First-principles data

Q: What does r2SCAN ΔSCF on r2SCAN+rVV10 geometries give for a surface W atom (bonded to 10 W, and to F of the adsorbate; level with the adsorbate-free surface's top heavy atom; one of 4 alike) beside the adsorbed product of the step WF6 → WF5* + F* on bare W(110) (coverage 0.88 per nm²) (remark: its lab check passed, but had no case like this; the product may have lower forms)?
A: The BE(W 4f7/2) relative to the Fermi edge with single-line experimental calibration is 31.42 eV, the W 4f7/2 binding energy shift relative to the substrate peak is 0.03 eV, the initial-state W 4f7/2 chemical shift referenced to the substrate signal is 0.21 eV and the screening component of the substrate-referenced tungsten 4f7/2 binding-energy shift is -0.18 eV.